Crystal  Space group  Case  Method  Remark  Surface energy γ [J/m2]
tetragonal Zr5C2N3(110)  I4/mmm  6.9-Å-thick slab  HSE06 hybrid DFT  doubtful: it includes the strain energy of another functional's geometry  1.59
monoclinic PdNi(001)  C2/m  8.6-Å-thick slab  MEAM (force field)  -  1.78
orthorhombic PdNi2B(001)  Cmcm  10.0-Å-thick slab  HSE06 hybrid DFT  doubtful: it includes the strain energy of another functional's geometry  1.92
tetragonal CaY4Pt5(101)  P4/mmm  10.2-Å-thick slab  HSE06 hybrid DFT  doubtful: it includes the strain energy of another functional's geometry  1.47
rhombohedral SrHgO2(11-20)  R-3m  11.5-Å-thick slab  rSCAN  doubtful: it includes the strain energy of another functional's geometry  0.56
tetragonal Rh3Pt(100)  I4/mmm  9.5-Å-thick slab  HISS  doubtful: it includes the strain energy of another functional's geometry  2.64
MgScPtAu  F-43m  (110) surface, 11.5 Å film  r2SCAN+SOC  -  1.21
Pt2AuSn6  P-31m  (10-10) surface, 5.8 Å film  DFT-LDA  doubtful: it includes the strain energy of another functional's geometry  1.06